{"formula": "trigonal Zr2Ni6Zn", "sg": "No. 164", "xc": "r²SCAN", "DOS at EF [per eV per atom]": 0.57}
{"formula": "orthorhombic La11Mg9Pd4", "sg": "No. 65", "xc": "r²SCAN", "DOS at EF [per eV per atom]": 0.83}